Compound & Symmetry & Case & Theory & Remark & Result \\
\hline
hexagonal intermetallic ScSn₃ & P6₃/mmc & - & vdW-DF-cx & - & density of states N(E) averaged over approximately E_F ± 0.2 eV 0.613 states/eV per atom \\
tetragonal intermetallic TaNiAl₂ & I4̄m2 & (100) surface plane, 3.7 Å film & DFT-LDA & doubtful & density of states N(E) averaged over approximately E_F ± 0.2 eV 0.559 states/eV per atom \\
TiTaSiGe & Pmn21 & (100) surface, 5.2 Å film & revPBE & - & density of states N(E) averaged over approximately E_F ± 0.2 eV 0.901 states/eV per atom \\
monoclinic intermetallic CdAl₅ & P2/m & - & SCAN & - & density of states N(E) averaged over approximately E_F ± 0.2 eV 0.378 states/eV per atom \\
orthorhombic GeNiPdSi & Pmm2 & (110) surface plane, 4.7 Å film & DFT (PBE) & - & density of states N(E) averaged over approximately E_F ± 0.2 eV 0.337 states/eV per atom \\
rhombohedral lithium osmate & R3̄c & (112̄0) surface plane, 10.2 Å film & DFT (PBE) & - & density of states N(E) averaged over approximately E_F ± 0.2 eV 0.444 states/eV per atom \\
CoNiGe2 & Pmc21 & (010) surface, 17.9 Å film & DFT (PBE) & - & density of states N(E) averaged over approximately E_F ± 0.2 eV 0.392 states/eV per atom \\
rhombohedral copper gallium ditelluride & R3̄m & (112̄0) surface plane, 6.0 Å film & DFT (PBE) & - & density of states N(E) averaged over approximately E_F ± 0.2 eV 0.710 states/eV per atom \\
YTaGa6 & I4mm & (100) surface, 10.0 Å film & DFT (PBE) & - & density of states N(E) averaged over approximately E_F ± 0.2 eV 0.448 states/eV per atom \\
Ag3In & - & (111) film, about 10 Å thick & DFT (PBEsol) & doubtful & density of states N(E) averaged over approximately E_F ± 0.2 eV 0.401 states/eV per atom \\
1T-TiSe2 & P-3m1 & sheet, 2 layers & r2SCAN+rVV10 & - & density of states N(E) averaged over approximately E_F ± 0.2 eV 0.231 states/eV per atom \\
hexagonal NbMoN₂ (niobium molybdenum nitride) & P6̄m2 & (112̄0) surface plane, 4.3 Å film & r2SCAN meta-GGA & - & density of states N(E) averaged over approximately E_F ± 0.2 eV 0.569 states/eV per atom \\
LiBeIrCu & F-43m & (110) surface, 7.8 Å film & r2SCAN meta-GGA & - & density of states N(E) averaged over approximately E_F ± 0.2 eV 0.270 states/eV per atom \\
AlB2-type titanium diboride & - & (112̄0) surface plane, 7.5 Å film & DFT (PBE) & - & density of states N(E) averaged over approximately E_F ± 0.2 eV 0.445 states/eV per atom \\
ordered Sn₀.₅Ge₀.₅O₂ & - & (010)-oriented film, about 7 Å thick (on the ordered crystal's own axes), with S for the outermost O & DFT (PBEsol) & - & density of states N(E) averaged over approximately E_F ± 0.2 eV 0.067 states/eV per atom \\
MoCo2B4 & Immm & (001) surface, 18.5 Å film & DFT (PBEsol) & - & density of states N(E) averaged over approximately E_F ± 0.2 eV 0.353 states/eV per atom \\
tetragonal strontium iron arsenide & I4/mmm & - & DFT (PBE) & doubtful & density of states N(E) averaged over approximately E_F ± 0.2 eV 0.663 states/eV per atom \\
PtCu & - & (11-20) film, about 10 Å thick ({110} on the underlying cubic axes), with Ni for the outermost Cu & DFT (PBE) & - & density of states N(E) averaged over approximately E_F ± 0.2 eV 0.903 states/eV per atom; spin polarisation of the electronic states near the Fermi level -43.18 %; largest single-site spin moment (m_max) 0.823 μB \\
tetragonal intermetallic Na₃In & I4/mmm & - & DFT-LDA & - & density of states N(E) averaged over approximately E_F ± 0.2 eV 0.549 states/eV per atom; average band velocity magnitude at E_F 5.760 10⁵ m/s \\
orthorhombic ordered NiGe₀.₅Si₀.₅ & Pmn2₁ & - & DFT (PBE) & - & density of states N(E) averaged over approximately E_F ± 0.2 eV 0.309 states/eV per atom \\
copper & - & (111)-oriented film, about 8 Å thick & MS2 & - & density of states N(E) averaged over approximately E_F ± 0.2 eV 0.329 states/eV per atom \\
rhombohedral strontium disilicide & R3̄m & (112̄0) surface plane, 9.7 Å film & DFT (PBEsol) & - & density of states N(E) averaged over approximately E_F ± 0.2 eV 0.496 states/eV per atom \\
TaWGe2Si2 & C2/m & (100) surface, 12.3 Å film & DFT (PBE) & - & density of states N(E) averaged over approximately E_F ± 0.2 eV 0.558 states/eV per atom \\
L10 FeNi & - & (110) surface plane, 7.0 Å film & DFT (PBEsol) & - & density of states N(E) averaged over approximately E_F ± 0.2 eV 1.056 states/eV per atom; spin polarisation of the electronic states near the Fermi level -64.73 %; largest single-site spin moment (m_max) 2.884 μB \\
TiSi & Cmmm & - & DFT (PBEsol) & - & density of states N(E) averaged over approximately E_F ± 0.2 eV 0.570 states/eV per atom; average band velocity magnitude at E_F 4.438 10⁵ m/s \\
tetragonal intermetallic Fe₂CoNi & P4/mmm & (110) surface plane, 8.1 Å film & BLYP & doubtful: the cells may differ in a second way, such as a distortion that only some of them made, so their differences needn't come from the stated change & density of states N(E) averaged over approximately E_F ± 0.2 eV 0.815 states/eV per atom; spin polarisation of the electronic states near the Fermi level -59.53 %; largest single-site spin moment (m_max) 2.910 μB \\
hexagonal barium silicide & P6/mmm & (112̄0) surface plane, 10.3 Å film & DFT (PBEsol) & - & density of states N(E) averaged over approximately E_F ± 0.2 eV 0.325 states/eV per atom \\
tetragonal BaMn₂P₂ (barium manganese phosphide) & I4/mmm & (101) surface plane, 7.2 Å film & DFT (PBE) & - & density of states N(E) averaged over approximately E_F ± 0.2 eV 0.754 states/eV per atom; spin polarisation of the electronic states near the Fermi level -49.03 %; largest single-site spin moment (m_max) 3.232 μB \\
tetragonal HfTa₂C₃ (hafnium tantalum carbide) & I4/mmm & - & DFT (PBE) & - & density of states N(E) averaged over approximately E_F ± 0.2 eV 0.281 states/eV per atom \\
monoclinic cobalt monogermanide & - & (110) surface plane, 10.7 Å film & DFT (PBE) & - & density of states N(E) averaged over approximately E_F ± 0.2 eV 0.807 states/eV per atom \\
cubic intermetallic GdPt₃ & Pm3̄m & (111) surface plane, 7.1 Å film & DFT (PBE) & - & density of states N(E) averaged over approximately E_F ± 0.2 eV 0.897 states/eV per atom; spin polarisation of the electronic states near the Fermi level 1.44 %; largest single-site spin moment (m_max) 6.951 μB \\
CrB-type calcium monosilicide & - & (001) surface plane, 3.9 Å film & r2SCAN meta-GGA & - & density of states N(E) averaged over approximately E_F ± 0.2 eV 1.143 states/eV per atom \\